Calculated properties

- SnGe6 [Imm2], As substituting for Ge (site 2 of 7), 1 in 24: TM density of states within about 0.4 eV of the Fermi level 0.172 states/eV per atom